DFT results

| Crystal | Space group | Theory | Heat of formation [eV atom⁻¹] |
|---|---|---|---|
| TiMoN | I4_1md | MACE-MPA-0 (machine-learned potential) | -0.88 |